Simulation summary

In₃Zn₃Ag₂ (R32); HSE06; calculated electronic band gap 0.00 eV
AlMn₃Cr₂ (P4/mmm); PBEsol; calculated electronic band gap 0.00 eV
C₂HCl₅ (Pnma), under 1.5 GPa pressure; LC-ωPBE; calculated electronic band gap 12.25 eV
Al₂CoNi (P4/mmm); HLE17; calculated electronic band gap 0.00 eV
BiHgBaNa (F4̄3m), +0.5% (111) biaxial strain; QSGW; calculated electronic band gap 1.30 eV
In₄PAsSb₂ (Amm2), under 1 GPa pressure; HSE06; calculated electronic band gap 0.34 eV
wurtzite ZnS (P63mc), +3% biaxial strain in the (11-20) plane; GW (G0W0@LDA); calculated electronic band gap 3.04 eV [experiment: unstrained ZnS (2H, P63mc): band gap = 3.91 eV (2 K, gap at Gamma)]
HfZnCuLiS₄ (P222), uniaxial [010] strain of +2%; TPSS; calculated electronic band gap 1.40 eV
AgNbSi₂ (P4/nmm); PBEsol; calculated electronic band gap 0.00 eV
AlCu₂BS₄ (Fmm2); PBEsol; calculated electronic band gap 1.42 eV
Ni₃Pt₃GeSi₂ (I4̄m2), under 2 GPa pressure; r2SCAN; calculated electronic band gap 0.00 eV
tetragonal BiOBr, -4.5% (001) biaxial strain; LDA; calculated electronic band gap 2.60 eV [experiment: unstrained BiOBr (matlockite, P4/nmm): band gap = 2.7 eV (approximate value)]
BiCuAg (I4/mmm), uniaxial [100] strain of +1.2%; r2SCAN; calculated electronic band gap 0.00 eV
PbTlBr₃ (Pnma); HSE06; calculated electronic band gap 3.23 eV
ordered Mg₀.₄Hg₀.₆Te (I4̄m2); HSE06; calculated electronic band gap 1.05 eV
La₂Te₂S (R3̄m), +1.5% (0001) biaxial strain; PBE0-1/3; calculated electronic band gap 2.90 eV